Computed values

1. CSiO4 [No. 65]: PBEsol+U conduction-band effective mass 0.48 m0
2. LiBiO2 [No. 166]: PBE conduction-band effective mass 0.37 m0
3. MgZnGa4O8 [No. 216]: mBJ conduction-band effective mass 0.36 m0
4. SrBaHfZrO6 [No. 123]: r2SCAN conduction-band effective mass 0.54 m0
5. InGaAlP3 [No. 44]: PBEsol (remark: doubtful) conduction-band effective mass 0.17 m0
6. CaO2 [No. 139]: r2SCAN conduction-band effective mass 1.38 m0
7. BaPbZr2O6 [Pmm2]: PBEsol conduction-band effective mass 0.68 m0
8. cubic CaZrO3: PBE conduction-band effective mass 0.52 m0
9. AgCu2Al3O6 [No. 12], -1% biaxial strain in the (001) plane: PBEsol conduction-band effective mass 0.63 m0
10. rutile TiO2 [P42/mnm], +2.25% shear strain between [100] and [001]: LDA (remark: doubtful) conduction-band effective mass 0.77 m0; vs experiment: unstrained TiO2 (anatase, I41/amd): electron mass = 1 m_e (smallest effective mass, slightly oxygen-deficient)
11. AlTaO4 [No. 36], +4.5% shear strain between [001] and [010]: r2SCAN (remark: doubtful) conduction-band effective mass 2.28 m0
12. Rh2O3(II)-type In2O3, +1.5% biaxial strain in the (001) plane, other dimensions held: LDA conduction-band effective mass 0.12 m0; vs experiment: unstrained In2O3 (cubic, Ia-3): electron mass = 0.3 m_e
13. tetragonal zircon BiVO4, -1.2% uniaxial strain along [110]: PBE conduction-band effective mass 1.22 m0
14. Li2TaAsO6 [No. 148]: PBE+U conduction-band effective mass 0.67 m0
15. Cu2InGaS4 [No. 82], -1% biaxial strain in the (001) plane: PBE conduction-band effective mass 0.07 m0
16. In2GaAlO6 [No. 187]: WC conduction-band effective mass 0.22 m0
17. Hf2TiGeO8 [P2], +0.75% uniaxial strain along [001]: PBEsol (remark: doubtful) conduction-band effective mass 1.13 m0
18. MgSc2O4 [I4/mmm]: PBE conduction-band effective mass 0.83 m0
19. LiAlSn2O6 [No. 146]: PBEsol conduction-band effective mass 0.30 m0
20. HfZr2GeO8 [Amm2]: PBEsol conduction-band effective mass 0.60 m0
21. ordered MoSe1.5Te0.5 [No. 156]: PBE+D3(BJ) conduction-band effective mass 0.51 m0
22. CsKGe2Br6 [No. 6], -3% uniaxial strain along [100], other dimensions held: r2SCAN conduction-band effective mass 0.54 m0
23. CdZn2Te3 [No. 156]: r2SCAN conduction-band effective mass 0.10 m0
24. B12GeC2 [No. 8], -1.2% uniaxial strain along [001]: PBEsol conduction-band effective mass 0.44 m0